Calculated properties

Calculations on B2 ZrRu (Pm-3m) with GGA-PBEsol yield a D(E) averaged from about 0.2 eV below to about 0.2 eV above EF of 0.307 states/eV per atom and a mean Fermi speed of 6.949 10⁵ m/s.

With GGA-PBE, we obtain for CoAg (P-6m2) an atomic volume of 14.6 Å^3/atom.